First-principles data

compound, symmetry, system, method, remark, substitution energy [eV]
magnesium manganese oxide (MgMn₅O₈), I-4m2, "Re atom occupying a Mn lattice site (ReMn) (site 1 of 2), 1 in 10", SCAN, not the ground state; doubtful: it includes the strain energy of another functional's geometry, 5.5
Pt-Pb compound PtPb₂, I4/mcm, "Bi atom occupying a Pb lattice site (BiPb), 1 in 16", OFR2, doubtful: it includes the strain energy of another functional's geometry, 0.0
Co-Ni-Cu-Al compound CoNi₃Cu₂Al₆, Amm2, "Ga atom occupying an Al lattice site (GaAl) (next to 6 Al, 2 Cu and 6 Ni), 1 in 12", LDA, doubtful: it includes the strain energy of another functional's geometry, 0.5
hafnium nickel silicide (Hf₆NiSi₂), P-62m, "Ge atom occupying a Si lattice site (GeSi), 1 in 6", PBEsol, -, 0.1
Ta-Cu-Ga compound TaCuGa₂, P4/mmm, "Mo atom occupying a Ta lattice site (MoTa), 1 in 8", r2SCAN, -, 0.6
Cu-Al compound Cu₂Al₃, P-3m1, "Ge atom occupying an Al lattice site (GeAl) (6-fold site), 1 in 18", LDA, doubtful: it includes the strain energy of another functional's geometry, 0.9
tantalum niobium nitride (TaNb₂N₃), P-3m1, "O atom occupying a N lattice site (ON) (site 4 of 4), 1 in 24", HSE06, -, -0.8
Heusler VNi₂Al, -, "Hg atom occupying an Al lattice site (Hg_Al), 1 in 8", GAM, -, 2.5
Sc-Ir compound Sc₅Ir₃, P-1, "Ti atom occupying a Sc lattice site (TiSc) (site 2 of 3), 1 in 20", HSE06, -, 0.6
tetragonal Pt₃Al, P4/mbm, "Fe atom occupying an Al lattice site (FeAl), 1 in 8", PBEsol, -, 2.3
ZrTaV2Ge2, P4mm, "Ti substituting for Zr, 1 in 4", MACE-MPA-0 (machine-learned potential), -, 0.2
beta-WB, Cmcm, "C substituting for B, 1 in 14", PBEsol, -, 2.7
In₅As₃S₃, Pm, "Sn atom occupying an In lattice site (SnIn) (next to 4 As), 1 in 15", SCAN+rVV10, doubtful: it includes the strain energy of another functional's geometry, 1.2
Ti-Ag compound TiAg₄, C2/m, "W atom occupying a Ti lattice site (WTi), 1 in 6", r2SCAN+SOC, doubtful: it includes the strain energy of another functional's geometry, 3.5
Co3Al2Si, P4/mmm, "Ga substituting for Al, 1 in 8", MACE-MPA-0 (machine-learned potential), -, 0.7
Ba3Sr4O7, Immm, "Se substituting for O (site 4 of 4), 1 in 14", AM05, doubtful: it includes the strain energy of another functional's geometry, 2.6
Si₈C₅Ge₃, Cm, "As atom occupying a Ge lattice site (AsGe) (site 1 of 3), 1 in 6", HSE06, -, -0.1
Al₃B₃As₄Sb₂, P3m1, "Te atom occupying an As lattice site (TeAs) (site 2 of 4), 1 in 12", TPSS, doubtful: it includes the strain energy of another functional's geometry, 0.7
ZnAlPS, R3m, "Ga atom occupying a Zn lattice site (GaZn), 1 in 16", r2SCAN, doubtful, 1.8
barium bismuth oxide (Ba₅Bi₂O₂), P4/mmm, "As atom occupying a Bi lattice site (AsBi) (12-fold site), 1 in 8", MACE-MPA-0 (machine-learned potential), -, 0.1
cobalt silicide (Co₃Si), I4/mcm, "Zn atom occupying a Si lattice site (ZnSi), 1 in 8", r2SCAN, doubtful, 0.9
Pb4Cd3SeTe6, P-1, "Ga substituting for Cd (site 2 of 2), 1 in 6", r2SCAN+rVV10+SOC, doubtful: it includes the strain energy of another functional's geometry, 0.7
beta-Sr₂SiO₄, P2₁/c, "S atom occupying an O lattice site (SO) (site 3 of 4), 1 in 16", r2SCAN, -, 3.7
NbMoSe₂Te₂, P-6m2, "Sb atom occupying a Nb lattice site (SbNb), 1 in 4", r2SCAN, doubtful: it includes the strain energy of another functional's geometry, 3.5